Simulation summary

Formula  Symmetry  Case  Method  Remark  Result
NbRuP  Pnma  (010) surface, 3.7 Å film  r²SCAN+SOC  -  work function 4.46 eV
Mg3ScNi4  P4/mmm  (110) surface, 10.9 Å film  PBEsol  -  work function 4.06 eV
MnPdS2  No. 166  (11-20) slab, 4.7 Å film  PBEsol  -  density of states within about 0.2 eV of the Fermi level 0.584 states/eV per atom; spin polarisation near the Fermi level 8.36 %; largest spin moment on one atom 2.209 μB
ordered W0.75Mo0.25Ge0.5Si1.5  No. 12  -  revTPSS  doubtful: it includes the strain energy of another functional's geometry  formation energy -0.43 eV per atom